Simulation summary

Compound & Symmetry & Case & Functional & Remark & Result \\
\hline
ordered Hf₀.₅Zr₀.₅O₂ & P2₁ & substitutional gallium on the hafnium site, ordered phase of the alloy & DFT-r2SCAN & this charge state isn't settled & Q_Bader(Ga), q = -3 0.92 e \\
a regular Hf-O bond near the interface of amorphous HfO2 on amorphous Al2O3 & - & 1.3 Å into the amorphous HfO2 from interface 1, total charge 0, reaction: Hf-O + H2 → Hf-H + H-O & HSE06 + transition-state theory with a kT/h prefactor & one path at one site in one model; the bonds that change differ from those named; not checked against measurements & log10 of the ZPE-corrected reverse rate constant in s⁻¹ at 125 °C 3.5; log10 of the ZPE-corrected reverse rate constant in s⁻¹ at 400 °C 7.6 \\
partially Cl-substituted Si(110):H (one H per top Si atom, 7.2 H nm⁻² exchanged for Cl) & - & removal of one surface atom as SiCl(g), surface area of 1.25 nm² per cell & rev-vdW-DF2//r2SCAN+rVV10 & not checked against measurements; an upper bound & E_removal (easiest site found, any ligands from the surface) 4.70 eV \\
the reaction Al(CH2CHCH2)Cl2* → Al(CH2CHCH2)Cl* + Cl* on Al/Ni-terminated NiAl(110) & - & - & rev-vdW-DF2 & this method missed its lab check & reaction barrier measured from the adsorbed reactant 0.36 eV; saddle-point energy with respect to the gaseous reactant -1.55 eV \\